First-principles data

Q: What does r²SCAN+D3(BJ) give for Al3GaSe2S2 (space group Cm)?
A: The harmonic average of the effective mass of holes over crystal directions is 0.497 m0.

Q: What does r²SCAN give for Pb5Se4Te (space group I4/mmm)?
A: The harmonic average of the effective mass of holes over crystal directions is 0.160 m0.

Task: estimate the r²SCAN+D3(BJ) result for a 2D sheet of RhTeBr (space group P21/m) (4 layers thick) (remark: doubtful).
Answer: harmonic average of the effective mass of holes over crystal directions 0.786 m0

Q: What does r²SCAN give for La3Y5O12 (space group Pm)?
A: The harmonic average of the effective mass of holes over crystal directions is 2.069 m0 and the excess enthalpy over a mechanical mixture of Pnma Y2O3 and Pnma La2O3 is 24.22 meV atom⁻¹.

Task: estimate the GGA-PBEsol result for BiSbGa2O6 (space group Cm).
Answer: harmonic average of the effective mass of holes over crystal directions 1.099 m0 and largest normal-mode wavenumber at the simulation cell's Brillouin-zone center 707.5 cm^-1

Q: What does LDA give for Bi2OSF2 (space group Pmc21)?
A: The harmonic average of the effective mass of holes over crystal directions is 1.178 m0.

Q: What does LDA give for a 2D sheet of PdP2S6 (space group C2) (2 layers thick)?
A: The harmonic average of the effective mass of holes over crystal directions is 0.680 m0.

Task: estimate the GGA-PBEsol result for Ag2CdSiS4 (space group Pmn21).
Answer: harmonic average of the effective mass of holes over crystal directions 0.845 m0 and 50th-percentile optical transition energy 5.414 eV

Q: What does r²SCAN give for KAuS3 (space group C2/c) (remark: doubtful)?
A: The harmonic average of the effective mass of holes over crystal directions is 1.446 m0.

Task: estimate the HSE result for K2HgGeSe4 (space group I-42m) (remark: doubtful).
Answer: harmonic average of the effective mass of holes over crystal directions 1.098 m0

Q: What does GGA-PBEsol give for K4InBr4Cl (space group I4/m)?
A: The harmonic average of the effective mass of holes over crystal directions is 1.075 m0 and the excess enthalpy over a mechanical mixture of I4/m K4InBr5 and I4/m K4InCl5 is 4.484 meV atom⁻¹.

Q: What does TASK give for LaY5N6 (space group C2/m)?
A: The harmonic average of the effective mass of holes over crystal directions is 0.432 m0.